Computed values

Sn3Cd4S3Se4 (R3m) by vdW-DF-cx (remark: doubtful: it includes the strain energy of another functional's geometry) => ΔHf -0.6 eV per atom
BaNbAs2 (P63/mmc) by r²SCAN => ΔHf -0.9 eV per atom
Cd3Hg4STe6 (R3m) by mBEEF (remark: doubtful: it includes the strain energy of another functional's geometry) => ΔHf -0.4 eV per atom
Sn2Cd3S3Se2 (Imm2) by vdW-DF2 (remark: doubtful: it includes the strain energy of another functional's geometry) => ΔHf -0.6 eV per atom
TiPd2Au4 (C2/m) by PET-MAD-S 1.6 (machine-learned potential) => ΔHf -0.3 eV per atom
Sr2Al3GaSe8 (Pm) by HSE06 => ΔHf -1.4 eV per atom
Sc2CuIn3 (P3m1) by HSE06 => ΔHf -0.4 eV per atom
GaAl4Sb2As3 (I-4m2) by PBEsol => ΔHf -0.3 eV per atom
MoTiS2Se2 (P-6m2) by SCAN (remark: doubtful: it includes the strain energy of another functional's geometry) => ΔHf -1.0 eV per atom
perovskite KMgF3 by PBEsol+D3 => ΔHf -3.6 eV per atom
Al3PAs2 (Immm) by LDA => ΔHf -0.3 eV per atom
Ga7PAs2Sb4 (R3m) by PBEsol => ΔHf -0.2 eV per atom